Computed values

Q: What does r2SCAN meta-GGA give for Zr3Cd in I4/mmm?
A: The calculated density is 7.24 g/cm³, the cohesive energy is 4.61 eV atom⁻¹ and the density of states at the Fermi level is 0.63 per eV per atom.

Task: estimate the HSE06 hybrid DFT result for SnIrBr in P2_13.
Answer: calculated energy band gap 1.8 eV

Q: What does r²SCAN+rVV10 give for Sb2Te2S in P21/m?
A: The calculated density is 5.54 g/cm³, the decomposition energy (negative if stable) is 18 meV/atom and the cohesive energy is 2.91 eV atom⁻¹.

Q: What does r2SCAN meta-GGA give for ZnAl2S4 in Fd-3m?
A: The electronic part of the relative permittivity at the r²SCAN level is 5.81.

Task: estimate the r2SCAN meta-GGA result for Al2IrO6 in P4_2/mnm.
Answer: V/N 9 A^3/atom

Task: estimate the r2SCAN meta-GGA result for TlBa2PaO6 in R-3.
Answer: O2 release energy 3.01 eV per molecule and weight fraction released as O2 in the first step 2.0 %

Task: estimate the r2SCAN meta-GGA result for YbNiBiF in P4/nmm.
Answer: calculated density 10.24 g/cm³, decomposition energy (negative if stable) 108 meV/atom, cohesive energy 4.09 eV atom⁻¹ and density of states at the Fermi level 0.77 per eV per atom

Q: What does r²SCAN+U give for CsFeTiO4 in Cm?
A: The calculated direct band gap is 3.41 eV.